DFT results

Compound & System & Theory & Remark & Thermodynamic transition level ε(+4/+3) relative to the valence band maximum of amorphous InGaZn$_{4}$O$_{7}$ [eV] & Thermodynamic transition level ε(+3/+2) relative to the valence band maximum of amorphous InGaZn$_{4}$O$_{7}$ [eV] \\
\hline
C replacing O near the interface of an amorphous Al$_{2}$O$_{3}$ layer on amorphous InGaZn$_{4}$O$_{7}$ & within non-crystalline InGaZn$_{4}$O$_{7}$, 1.9 Å from interface no. 1 & TASK & one site in one model; a metastable level in HSE06; includes a wider rearrangement of the stack; the same calculation in HSE06 missed its lab check & 1.19 & 1.25 \\